DFT results

According to PBEsol, Al_Si (next to 2 Ni) in HfPt2NiSi4 (Pm, No. 6) (1 of 16 replaced) has a substitution energy of -0.19 eV. According to PBEsol, Sb substituting for W in W2C (P-31m) (1 in 18) has a substitution energy of 4.02 eV. According to r²SCAN+rVV10, Zn substituting for Li (site 1 of 2) in NaLi2InF6 (R3) (1 in 8) has a substitution energy of 4.02 eV. At the LDA level, Pd_Pt in Ba2PtZn2 (C2/m, No. 12) (1 of 6 replaced) (remark: doubtful: it includes the strain energy of another functional's geometry) shows a substitution energy of 0.45 eV.